Calculations on cubic rubidium gold hydride (Rb2AuH) (space group #225) with r²SCAN yield a density of 4.86 g/cm³. With r²SCAN, we obtain for cubic Ba15SrBi8Al8O48 (space group #216) a density of 7.46 g/cm³, an energy above competing phases of 36 meV/atom and a cohesive energy of 5.14 eV/atom. Calculations on orthorhombic TiO(SeO3) (space group #19) with r2SCAN+rVV10 yield a density of 4.09 g/cm³ and a cohesive energy of 5.24 eV/atom. Measurements on InF3 (R-3c) find a cohesive energy of 4.31 eV per atom (heats of formation). Measurements on InF3 (hexagonal, R-3c) find a density of 4.39 g/cm³ (298 K). With r²SCAN, we obtain for orthorhombic indium trifluoride (InF3) (space group #62) a density of 6.24 g/cm³ and a cohesive energy of 4.04 eV/atom. Calculations on tetragonal ordered Ge0.5Si0.5Se2 (space group #82) with r²SCAN yield a density of 4.22 g/cm³, an energy above competing phases of 7 meV/atom and a cohesive energy of 3.52 eV/atom. Calculations on hexagonal potassium niobium telluride (KNbTe2) (space group #194) with r2SCAN+rVV10 yield a density of 5.77 g/cm³, an energy above competing phases of 29 meV/atom and a cohesive energy of 3.97 eV/atom. Calculations on orthorhombic ordered Sn0.5Ge0.5Te (space group #26) with r2SCAN+rVV10 yield a density of 6.13 g/cm³ and a cohesive energy of 3.27 eV/atom. Calculations on Mo7Re4RuAl2 (space group P4/mmm) with r²SCAN yield a density of 12.45 g/cm³, an energy above competing phases of 55 meV/atom, a cohesive energy of 6.07 eV/atom and a states at Fermi level of 0.59 per eV per atom. With r²SCAN, we obtain for NaMg2AlSe4 (space group Pmn21) a density of 3.25 g/cm³, an energy above competing phases of 9 meV/atom and a cohesive energy of 3.62 eV/atom. Calculations on RbNaAl2Te4 (space group C2/c) with r2SCAN+rVV10 yield a density of 4.02 g/cm³, an energy above competing phases of 24 meV/atom and a cohesive energy of 3.30 eV/atom. With r²SCAN, we obtain for TlBiTiSnO6 (space group F-43m) a density of 8.77 g/cm³ and a cohesive energy of 4.72 eV/atom. Calculations on Ta3Ru2 (space group Cmmm) (no spin) with r²SCAN yield a density of 15.36 g/cm³, a cohesive energy of 7.63 eV/atom and a states at Fermi level of 0.731 per eV per atom. When BiAsO4 (I41/a) is measured, the density is 7.64 g/cm³ (tetrarooseveltite, scheelite type, from X-ray cell). Calculations on BiAsO4 (space group I41/a) with r²SCAN yield a density of 7.60 g/cm³, an energy above competing phases of -136 meV/atom and a cohesive energy of 4.18 eV/atom. Experimentally, FeMoO4 (β (MnMoO4 type, monoclinic), C2/m) has a density of 4.368 g/cm³ (X-ray density). Calculations on wolframite-type FeMoO4 (space group P2/c) with r2SCAN+U yield a density of 5.54 g/cm³ and an energy above competing phases of 20 meV/atom. With r²SCAN, we obtain for ScNb2CN2 (space group P-3m1) a density of 6.75 g/cm³, an energy above competing phases of 62 meV/atom, a cohesive energy of 7.08 eV/atom and a states at Fermi level of 0.25 per eV per atom. With r²SCAN, we obtain for rhombohedral magnesium nickel oxide (MgNi3O7) (space group #167) a density of 4.56 g/cm³, an energy above competing phases of 45 meV/atom and a cohesive energy of 4.48 eV/atom. With r²SCAN, we obtain for Fe2Zn (space group Cmcm) a density of 7.96 g/cm³, an energy above competing phases of 51 meV/atom, a cohesive energy of 3.56 eV/atom and a states at Fermi level of 0.51 per eV per atom. Calculations on cubic sodium lead rhenium oxide (NaPb2ReO6) (space group #205) with r²SCAN yield a density of 8.18 g/cm³, an energy above competing phases of 69 meV/atom and a cohesive energy of 4.75 eV/atom. Calculations on trigonal Sc4Zr2Tc3Al3 intermetallic (space group #164) with r²SCAN yield a density of 5.62 g/cm³, an energy above competing phases of 39 meV/atom, a cohesive energy of 5.19 eV/atom and a states at Fermi level of 0.46 per eV per atom. With r2SCAN+rVV10, we obtain for orthorhombic cesium magnesium mercury telluride (Cs2MgHg2Te4) (space group #23) a density of 5.90 g/cm³, an energy above competing phases of 4 meV/atom and a cohesive energy of 2.48 eV/atom. With r²SCAN, we obtain for DyNiB4 (space group I4/mmm) a density of 7.34 g/cm³, an energy above competing phases of -34 meV/atom and a states at Fermi level of 0.28 per eV per atom. Calculations on trigonal Al2Ti3Si2O13 (space group #157) with r²SCAN yield a density of 3.49 g/cm³, an energy above competing phases of 80 meV/atom and a cohesive energy of 6.53 eV/atom. Calculations on trigonal SrCaZn2O2Te2 (space group #156) with r²SCAN yield a density of 5.04 g/cm³, an energy above competing phases of 69 meV/atom and a cohesive energy of 3.92 eV/atom. Calculations on InMoO3 (space group R-3) with r2SCAN+U yield a density of 6.88 g/cm³.